HSE06 ΔSCF on r2SCAN geometries gives an aluminum–copper defect pair (Al_{Si}–Cu_{i}) in low quartz (SiO2) (charge 0, atom: O with 1 Si at 1.61 Å, 1 Al at 1.77 Å and 1 Cu at 2.11 Å, 1.8 Å from the defect) (remark: such values missed their lab check) a core-level O 1s binding-energy shift (relative to the perfect crystal) of -0.79 eV.
LAK ΔSCF on r2SCAN geometries predicts that an O atom (neighbours Zn at 2.12 Å (which has 4 O), In at 2.12 Å (6 O), In at 2.19 Å (6 O), In at 2.30 Å (6 O)) in amorphous oxide of In and Zn in the atomic ratio 2:1 (pristine structure from quench run 6) (remark: not checked against measurements; a learned potential made the glass) has a core-level O 1s binding-energy shift (relative to its element's mean in the defect-free film) of -0.24 eV.
r2SCAN ΔSCF on HSE06 geometries gives an added O atom (bonded to 1 Ga at 1.89 Å, 1 Zn at 2.02 Å and 2 In at 2.20 to 2.36 Å; 6.4 Å into the amorphous InGa3Zn2O8 from the interface) at interstitial O (charge 0; 6.4 Å into the amorphous InGa3Zn2O8 from the interface) in a stack of a-Al2O3/a-InGa3Zn2O8 stack (remark: atoms' shifts narrowly missed their lab check; one small model of the interface; includes a wider rearrangement of the stack; atoms move off their sites) a core-level O 1s binding-energy shift (relative to the mean line inside the amorphous InGa3Zn2O8 without the defect) of -0.08 eV.
HSE06 ΔSCF on r2SCAN geometries predicts that an O atom (of a hydroxyl; neighbours Ga at 1.87 Å (which has 4 O), Ga at 2.22 Å (5 O); H at 0.969 Å; 0.97 Å from the defect) at interstitial H (charge +1; as a hydroxyl; nearest metals Ga at 2.4 Å, Ga at 2.7 Å, Ga at 3.1 Å, Ga at 3.3 Å and Ga at 3.3 Å) in amorphous Ga2O3 (a-Ga2O3) (remark: a learned potential made the glass; without the cell's charged background, about 0.2 eV higher per unit of positive charge) has a core-level O 1s binding-energy shift (relative to its element's mean in the defect-free film) of 1.52 eV.
HSE06 ΔSCF on r2SCAN geometries gives the O atom (of those within 4 Å) whose 1s level changes most at an O vacancy (charge +2) in amorphous In-Ga oxide (In:Ga = 3:1) (remark: not checked against measurements; a learned potential made the glass; without the cell's charged background, about 0.2 eV higher per unit of positive charge; some sites aren't minima in HSE06; some sites include a lasting rearrangement of the glass) a core-level O 1s binding-energy shift (relative to its element's mean in the defect-free film, mean over 35 sites) of 0.42 eV, a core-level O 1s binding-energy shift (relative to its element's mean in the defect-free film, lowest of 35 sites) of -0.55 eV, a core-level O 1s binding-energy shift (relative to its element's mean in the defect-free film, highest of 35 sites) of 1.15 eV, a core-level O 1s binding-energy shift (relative to its element's mean in the defect-free film, mean over the 7 sites where it's bonded to 2 In and 1 Ga) of 0.29 eV, a core-level O 1s binding-energy shift (relative to its element's mean in the defect-free film, mean over the 6 sites where it's bonded to 2 In and 2 Ga) of 0.81 eV and a core-level O 1s binding-energy shift (relative to its element's mean in the defect-free film, mean over the 6 sites where it's bonded to 3 In) of -0.09 eV.
LAK ΔSCF on r2SCAN geometries gives an O atom (bonded to 1 Ti at 1.87 Å and 2 Zr at 2.12 to 2.22 Å; 2.8 Å from the defect's centre; 1.9 Å into the amorphous ZrO2 from the electrode's outer plane) at F on O's site (1.9 Å into the amorphous ZrO2 from the electrode's outer plane) in a stack of amorphous ZrO2 sandwiched between TiN(001) electrodes with 5.2 additional O atoms/nm² (remark: atoms' shifts narrowly missed their lab check; one small model of the interface; the shift's zero is unsure by a few tenths of an eV) a core-level O 1s binding-energy shift (relative to the mean line 3 to 5.5 Å from the metal in the amorphous ZrO2 without the defect) of 0.06 eV.
r2SCAN ΔSCF on HSE06 geometries predicts that an O atom (bonded to 1 Si at 1.59 Å and 1 Hf at 1.97 Å with an angle of 129°; 3.0 Å from the defect's centre; 0.3 Å into the amorphous SiO2 from the SiO2/HfO2 interface nearest the channel's upper face) at an O vacancy (charge 0; 0.9 Å into the amorphous HfO2 from the SiO2/HfO2 interface nearest the channel's upper face) in a stack of HfO2/SiO2 bilayer on (110) silicon (remark: atoms' shifts narrowly missed their lab check; one small model of the interface) has a core-level O 1s binding-energy shift (relative to the mean line inside the amorphous SiO2 on the channel's upper face without the defect) of -1.52 eV.
LAK ΔSCF on r2SCAN geometries predicts that an O atom (neighbours Zn at 1.91 Å (which has 4 O), Zn at 1.93 Å (4 O), In at 2.15 Å (4 O); 3.33 Å from the defect) at an O vacancy holding one H (charge -1; as H on metal; the missing O was bonded to 3 In and 1 Zn; nearest metals In at 1.6 Å, In at 2.0 Å, Zn at 2.3 Å, In at 2.7 Å and In at 3.6 Å) in amorphous oxide of In and Zn in the atomic ratio 1:3 (remark: not checked against measurements; a learned potential made the glass; it may ionize in a larger cell; metals trap two of the electrons, and in HSE06 such forms are almost never as stable as charge +1; without the cell's charged background, about 0.2 eV higher per unit of positive charge) has a core-level O 1s binding-energy shift (relative to its element's mean in the defect-free film) of -1.44 eV.
r2SCAN ΔSCF on HSE06 geometries predicts that an O atom (bonded to 2 Si at 1.59 to 1.74 Å with an angle of 128°; 2.2 Å from the defect's centre; 4.0 Å into the amorphous SiO2 from the interface) at interstitial H (charge -1; 3.5 Å into the amorphous SiO2 from the interface) in a stack of nitrided SiO2 on 4H-SiC(11-20) (remark: atoms' shifts narrowly missed their lab check; one small model of the interface) has a core-level O 1s binding-energy shift (relative to the mean line inside the amorphous SiO2 without the defect) of -2.32 eV.
LAK ΔSCF on r2SCAN geometries predicts that an O atom (neighbours Ga at 1.84 Å (which has 4 O), In at 2.12 Å (3 O), Zn at 2.13 Å (4 O), In at 2.21 Å (6 O); 3.18 Å from the defect) at an O vacancy holding one H (charge -1; as H on metal; the missing O was bonded to 3 In; nearest metals In at 1.7 Å, In at 1.7 Å, In at 2.2 Å, Zn at 3.1 Å and Zn at 3.3 Å) in amorphous InGaZnO4 of low density (4.75 g/cm³) (remark: not checked against measurements; a learned potential made the glass; it may ionize in a larger cell; metals trap two of the electrons, and in HSE06 such forms are almost never as stable as charge +1; without the cell's charged background, about 0.2 eV higher per unit of positive charge) has a core-level O 1s binding-energy shift (relative to its element's mean in the defect-free film) of -0.57 eV.
r2SCAN ΔSCF gives the O atom (of those within 4 Å) whose 1s level changes most at an O vacancy holding one H (charge +1) in amorphous In-Ga oxide (In:Ga = 1:5) (remark: not checked against measurements; a learned potential made the glass; without the cell's charged background, about 0.2 eV higher per unit of positive charge; some sites aren't minima in HSE06; some sites include a lasting rearrangement of the glass) a core-level O 1s binding-energy shift (relative to its element's mean in the defect-free film, mean over 24 sites) of 0.27 eV, a core-level O 1s binding-energy shift (relative to its element's mean in the defect-free film, lowest of 24 sites) of -0.51 eV, a core-level O 1s binding-energy shift (relative to its element's mean in the defect-free film, highest of 24 sites) of 0.86 eV, a core-level O 1s binding-energy shift (relative to its element's mean in the defect-free film, mean over the 11 sites where it's bonded to 3 Ga) of 0.26 eV and a core-level O 1s binding-energy shift (relative to its element's mean in the defect-free film, mean over the 10 sites where it's bonded to 1 In and 2 Ga) of 0.26 eV.
LAK ΔSCF on r2SCAN geometries gives an O atom (neighbours Ga at 1.83 Å (which has 4 O), In at 2.12 Å (5 O), In at 2.26 Å (6 O)) in amorphous In-Ga oxide (In:Ga = 1:2) (defect-free, quenched sample 5) (remark: not checked against measurements; a learned potential made the glass) a core-level O 1s binding-energy shift (relative to its element's mean in the defect-free film) of 0.30 eV.